SnSi5C6 in Cm, -1.2% biaxial strain in the (001) plane / r²SCAN / harmonic mean of the directional hole effective masses: 0.524 m0